Computed values

Task: estimate the DD-PBE0 on HSE06 geometries result for the B-Li pair (B$_\text{Si}$–Li$_\text{i}$) in low quartz (silicon(IV) oxide) (charge -1, spin 1/2, about C1 symmetry, nucleus: Si with 4 O at 1.60 to 1.63 Å, 3.17 Å from the atom with the most spin) (remark: this charge is never the stable one).
Answer: net spin on the atom (in its Voronoi cell) 0.012 electrons

Q: What does PBEsol on HSE06 geometries give for N on P's site next to O on P's site in zinc-blende GaP in F-43m (charge 0, spin 1/2, about Cs symmetry, nucleus: Ga with 1 N at 2.05 Å and 2 P at 2.43 Å, with the most spin)?
A: The net spin on the atom (in its Voronoi cell) is 0.349 electrons.

Task: estimate the DD-PBE0 on HSE06 geometries result for a Rh interstitial defect (Rh$_\text{i}$) in 4H-carborundum (4H polytype, charge +1, spin 1, about C3v symmetry, nucleus: Si with 4 C at 1.79 to 2.04 Å and 1 Rh at 2.17 Å, 2.17 Å from the atom with the most spin, mean of 3 alike) (remark: the ground state is unsure).
Answer: net spin on the atom (in its Voronoi cell) 0.041 electrons

Q: What does DFT-HSE06 give for the N-vacancy pair (N$_\text{P}$–V$_\text{In}$) in zinc-blende indium monophosphide (charge -2, spin 1/2, about Cs symmetry, nucleus: P with 3 In at 2.52 to 2.53 Å, 3.99 Å from the atom with the most spin, mean of 2 alike)?
A: The net spin on the atom (in its Voronoi cell) is 0.021 electrons, the net s spin on the atom (in its PAW sphere) is 0.004 electrons and the net p spin on the atom (in its PAW sphere) is 0.009 electrons.